DFT results

* Im-3m Mo(110) on P42/nmc Zn3P2(100), fit 2: r2SCAN+rVV10 with HSE06 band edges (remark: this method failed a lab check: a barrier's change between two metals on one substrate) n-type SBH 0.798 eV, p-type SBH 0.373 eV
* MgS1−xSex (x = 0.0625)–HgxZn1−xSe (x = 0.3125) heterointerface (substrate: InP(001)): HSE06+SOC CBM of the second layer relative to the first layer -1.47 eV, VBM of the first layer relative to the second layer -1.43 eV, calculated bandgap of the first layer 4.12 eV, calculated bandgap of the second layer 1.21 eV
* WSe2(0001) [P6_3/mmc] covered by AlSb(111)B [F-43m]: r2SCAN+rVV10 with HSE06 band edges VBM of the film relative to the substrate 0.813 eV, CBM of the film relative to the substrate 0.952 eV
* ZrSeS/ZrS2 heterobilayer: r2SCAN+rVV10 areal binding energy 13.5 meV Å⁻², interfacial distance 3.30 Å, dipole-induced potential step at the interface -0.00770 eV
* BaPd(010) [Cmcm]/Ag3Sn(001) [Pmmn] interface: r2SCAN+rVV10 work of separation 1.53 J/m2, shortest film–substrate distance 2.72 Å, Φ(film) − Φ(substrate) -2.23 eV
* I4/mmm Na4OI2(001) on Fd-3m Si(110), fit 3: r2SCAN+rVV10 with HSE06 band edges VBM of the film relative to the substrate -0.675 eV, CBM of the film relative to the substrate 1.93 eV
* I-42d SiO2(101) on Fddd RuAl2(111): r2SCAN+rVV10 with HSE06 band edges VBM of the film relative to the substrate -5.94 eV, CBM of the film relative to the substrate 1.30 eV
* Bi2O2Se(103) [I4/mmm] covered by BeTe(110) [F-43m]: r2SCAN+rVV10 with HSE06 band edges VBM of the film relative to the substrate 1.07 eV, CBM of the film relative to the substrate 2.50 eV
* Al3Sc(111) on BeO(11−20) (wurtzite structure): r2SCAN+rVV10 film–substrate separation 2.36 Å
* P63/mmc CrSb(10-10) on Im-3m Nb(110): r2SCAN+rVV10 work of separation 2.68 J/m2, shortest film–substrate distance 2.74 Å, Φ(film) − Φ(substrate) 0.349 eV
* Bi2In4S9(001) [P2_1/m] covered by LaAlO3(110) [Pm-3m], fit 2: r2SCAN+rVV10 with HSE06 band edges VBM of the film relative to the substrate -1.95 eV, CBM of the film relative to the substrate 0.618 eV
* P-3m1 MgCl2(0001) on P4/nmm LaOF(101): r2SCAN+rVV10 with HSE06 band edges VBM of the film relative to the substrate -2.43 eV, CBM of the film relative to the substrate -1.82 eV
* Ni(100) [Fm-3m]/Cu2CdGeSe4(001) [I-42m] interface: r2SCAN+rVV10 (remark: this method failed a lab check: work of separation) work of separation 2.26 J/m2
* MoTe2(0001) [P6_3/mmc] covered by SrCaSi(001) [Pnma]: r2SCAN+rVV10 with HSE06 band edges VBM of the film relative to the substrate 0.762 eV, CBM of the film relative to the substrate 0.394 eV
* CaZn2P2(0001) [P-3m1] covered by CaAgP(0001) [P-62m], fit 2: r2SCAN+rVV10 with HSE06 band edges VBM of the film relative to the substrate 1.55 eV, CBM of the film relative to the substrate 0.191 eV
* Pd(110) [Fm-3m]/NdCd(110) [Pm-3m] interface, fit 2: r2SCAN+rVV10 work of separation 4.16 J/m2, shortest film–substrate distance 2.73 Å, Φ(film) − Φ(substrate) 1.36 eV
* ZnWO4(010) (wolframite type)–Tl(0001) interface: r2SCAN+rVV10 film–substrate separation 2.61 Å
* HfO2(110) [Fm-3m] covered by BiO2(100) [C2/c]: r2SCAN+rVV10 with HSE06 band edges VBM of the film relative to the substrate -0.0679 eV, CBM of the film relative to the substrate -3.19 eV
* WS2(0001) [P6_3/mmc] covered by SrHBr(001) [P4/nmm]: r2SCAN+rVV10 with HSE06 band edges VBM of the film relative to the substrate -1.47 eV, CBM of the film relative to the substrate 1.80 eV
* Re(0001) on HfO2(001) (baddeleyite structure): r2SCAN+rVV10 (remark: this method failed a lab check: a work of adhesion's change between two substrates) work of separation 1.82 J/m2, adhesion energy W_ad (capped at twice the metal's surface energy) 1.82 J/m2, Young's contact angle 116 °
* TiC(100) [Fm-3m]/InGaZnO4(11-20) [R3m] interface: r2SCAN+rVV10 (remark: this method failed a lab check: work of separation) work of separation 1.67 J/m2
* R-3m Sb2Te2Se(0001) on Fm-3m PbSe(100), fit 2: r2SCAN+rVV10 with HSE06 band edges VBM of the film relative to the substrate -0.279 eV, CBM of the film relative to the substrate -0.383 eV
* Al(110) [Fm-3m]/PbZrO3(001) [Pbam] interface: r2SCAN+rVV10 shortest film–substrate distance 1.86 Å, interfacial dipole shift 1.87 eV
* C2/m TiO(001) on Cmcm ZrSi2(010), fit 2: r2SCAN+rVV10 work of separation 3.19 J/m2, shortest film–substrate distance 2.50 Å, Φ(film) − Φ(substrate) -2.51 eV